Calculated properties

At the HISS level, W incorporated on the In sublattice (W<sub>In</sub>) in cubic InP in F-43m (net spin 2 μB at charge +1 and 1 μB at charge 0) (remark: such values missed their lab check) shows a vertical emission energy for radiative electron capture at charge state +1 of 0.24 eV, an E<sub>abs</sub> for electron photoemission to the conduction band from q = 0 (vertical) of 0.45 eV, a vertical emission energy for radiative hole capture at charge state 0 of 1.28 eV and a vertical excitation energy from the VBM to the defect level, initial charge state +1 of 1.49 eV.

According to PBEsol ΔSCF on r²SCAN+rVV10 geometries, an O atom (in CHO2; bonded to C, and to Hf of the surface) of reacted HCOOH (split into CHO2 (on Hf) and H (on O)) on hydroxylated monoclinic HfO<sub>2</sub>(001) surface (7.6 bridging OH/nm²) (coverage 0.95 per nm²) (remark: its lab check passed, but had no case like this; other products may be lower) has an O 1s binding energy (referenced to the vacuum level of the adsorbate-free surface, calibrated to one measured line) of 537.13 eV and a ΔBE(O 1s) vs. the substrate peak of 1.73 eV.

According to HSE, the complex formed by C incorporated on the O sublattice and Al incorporated on the Zr sublattice (C<sub>O</sub>–Al<sub>Zr</sub>) in monoclinic ZrO<sub>2</sub> (charge +2, spin 1/2, on the O site with 3 Zr at a mean 2.09 Å, about C1 symmetry, nucleus: O with 1 C at 1.34 Å and 2 Zr at 2.10 to 2.36 Å, 1.34 Å from the atom with the most spin) has a local p-channel spin population (PAW-sphere projection) of 0.078 electrons.

At the rev-vdW-DF2 level, the reaction Al(dmap)I* → Al(dmap)* + I* on Al/Cu-terminated η2-CuAl(001) (axes b < c < a) (dmap: 1-dimethylamino-2-propoxide) (remark: the saddle has no imaginary mode on a rigid slab) shows an Al-I bond length in the transition state (breaking bond) of 3.20 Å, a net Bader charge of the adsorbate at the transition state of -0.30 e and a zero-point vibrational energy correction to the forward reaction barrier of 0.00 eV.

At the r²SCAN level, an O atom (bonded to 2 In and 2 Ga; 2.61 Å from the defect) at an O vacancy (charge 0; the missing O was bonded to 2 In, 1 Ga and 1 Zn; nearest metals In at 1.7 Å, Ga at 1.8 Å, Zn at 2.2 Å, In at 2.4 Å and In at 3.4 Å) in amorphous multicomponent oxide with In, Ga and Zn cations in a mole ratio of 3:2:1 (remark: not checked against measurements; a learned potential made the glass; with the core hole its sign may differ) shows an initial-state contribution to the O 1s binding energy shift from the average over O atoms in the defect-free film of 0.12 eV and a change in the atom's initial-state O 1s binding energy on introducing the defect of 0.27 eV.

According to detailed balance with unit sticking on RPBE//rev-vdW-DF2, CpH adsorbed on Rh(100) (remark: the same calculation in rev-vdW-DF2 missed its lab check on binding energies) has a log10(k<sub>des</sub>/s⁻¹) at 200 °C of 5.9, a log10(k<sub>des</sub>/s⁻¹) at 300 °C of 8.0 and a log10(k<sub>des</sub>/s⁻¹) at 400 °C of 9.4.

According to transition-state theory on r²SCAN+rVV10, the reaction O-SiH3* + glycol → O-SiH2(OCH2CH2OH)* + H2 (co-reactant's ligand exchange; following O-H* + SiH3(NiPr2) → O-SiH3* + HNiPr2; the grafted Si is bonded to one O of the surface) on α-cristobalite SiO<sub>2</sub>(101) surface with 4.9 single silanol groups/nm² (1.63 nm² cell) (remark: this method missed its lab check on barriers; a higher saddle may lie on the way) has a base-10 logarithm of the forward reaction rate (s⁻¹ per vacant site) for the gaseous reactant at 1 Torr and 200 °C of -4.5, a base-10 logarithm of the forward reaction rate (s⁻¹ per vacant site) for the gaseous reactant at 1 Torr and 300 °C of -4.0, a base-10 logarithm of the forward reaction rate (s⁻¹ per vacant site) for the gaseous reactant at 1 Torr and 400 °C of -3.6, a log_10 k(100 °C) for barrier crossing by the adsorbed reactant (k in s⁻¹) of -5.3, a log_10 k(200 °C) for barrier crossing by the adsorbed reactant (k in s⁻¹) of -1.7 and a log_10 k(300 °C) for barrier crossing by the adsorbed reactant (k in s⁻¹) of 0.7.

At the transition-state theory on PBEsol with r²SCAN+rVV10's prefactor level, Au/1T-PtS<sub>2</sub> monolayer (single adatom) (remark: the same calculation in r2SCAN+rVV10 missed its lab check on barriers) shows a site-to-site jump frequency per path along the easiest direction at 25 °C of 4.6e+07 s⁻¹, a site-to-site jump frequency per path along the easiest direction at 100 °C of 3.3e+08 s⁻¹, a site-to-site jump frequency per path along the easiest direction at 250 °C of 3.1e+09 s⁻¹ and a site-to-site jump frequency per path along the easiest direction at 400 °C of 1.1e+10 s⁻¹.

According to harmonic transition-state theory on rev-vdW-DF2, the reaction BF* → B* + F* on Pt(111) (remark: this method missed its lab check on barriers) has a log10 of the forward rate constant in s⁻¹ at 200 °C of -19.5, a log10 of the forward rate constant in s⁻¹ at 300 °C of -13.9, a log10 of the forward rate constant in s⁻¹ at 400 °C of -9.9 and a log10 of the backward rate constant in site⁻¹ s⁻¹ at 300 °C and unit coverages of 9.5.

According to harmonic transition-state theory on RPBE//rev-vdW-DF2, the reaction Al(CH3)2* + RuF5* → Al(CH3)2F* + RuF4* on the Al/Ru-terminated RuAl(110) surface has a lg(k<sub>f</sub>/s⁻¹) at 200 °C, site-normalised, unit coverages of 9.0, a lg(k<sub>f</sub>/s⁻¹) at 300 °C, site-normalised, unit coverages of 9.5, a lg(k<sub>f</sub>/s⁻¹) at 400 °C, site-normalised, unit coverages of 9.9 and a log10 of the backward rate constant in site⁻¹ s⁻¹ at 300 °C and unit coverages of -2.6.

At the r²SCAN+rVV10 level, one Sr atom on free-standing monolayer 1T-PtS2 with two S vacancies, one in each face and as close as they can be (at the transition state for passing through) shows a sheet distortion energy (E<sub>dist</sub>) of 3.97 eV.

At the LDA level, antipolar orthorhombic (Pbca) Hf0.5Zr0.5O2 with La on 3.12% of the cation sites and P on 3.12% of the cation sites (stress-free, one quasi-random Hf15Zr15LaPO64 cell) (remark: not checked against measurements) shows a ΔE vs. Pca2_1 of 7.1 meV per formula unit.

At the LAK with a full core hole on r²SCAN geometries level, an O atom (neighbours Ga at 1.87 Å (which has 4 O), Zn at 1.89 Å (3 O), Zn at 2.06 Å (4 O), Zn at 2.12 Å (4 O); 3.26 Å from the defect) at an O vacancy (charge +2; the missing O was bonded to 2 Ga and 2 Zn; nearest metals Zn at 1.8 Å, Zn at 2.5 Å, Ga at 2.5 Å, Ga at 2.6 Å and Zn at 3.5 Å) in low-density amorphous structure of InGaZnO<sub>4</sub> at 5.24 grams per cubic centimetre (1 eV broadening, energy scale calibrated to ZnO's measured peak) (remark: such values missed their lab check; a learned potential made the glass; includes a lasting rearrangement of the glass) shows an O K-edge NEXAFS peak position (5th of 5) of 546.5 eV.

At the r²SCAN level, one impact of a neutral 50 eV Ar atom on Si(111), with one H on each top Si atom, after 7.8 exchanges per nm² of H for F (incident along the normal, on a line that passes 1.72 Å from F 1.6 Å above the top and 1.72 Å from Si at the top, slab at 0 K, at the moment of the greatest force on the projectile) (remark: not checked against measurements; one trajectory, not a mean) shows a potential energy change ΔE<sub>pot</sub> from the resting slab and far-off projectile of 24.59 eV.

According to DD-PBE0 on HSE06 geometries, the complex formed by a vacancy on the Al sublattice and Y incorporated on the Al sublattice (V<sub>Al</sub>–Y<sub>Al</sub>) in alpha-Al<sub>2</sub>O<sub>3</sub> (charge 0, spin 1/2, about C1 symmetry, nucleus: Al with 6 O at 1.82 to 2.00 Å, 1.87 Å from the atom with the most spin) (remark: a lower, rearranged state exists) has a quadrupole coupling constant C<sub>Q</sub>(²⁷Al) of -2.72 MHz and a N↑ − N↓ in the atom's Voronoi cell of -0.007 electrons.

At the r²SCAN-D4//ωB97X-D3(BJ) level, gas-phase electron-impact dissociative ionization of PH<sub>2</sub>(hmds) to PH<sub>2</sub>⁺ + hmds, with 2 electrons outgoing (hmds: bis(trimethylsilyl)amido) (remark: not checked against measurements) shows a thermodynamic threshold (T = 0 K) of 13.21 eV.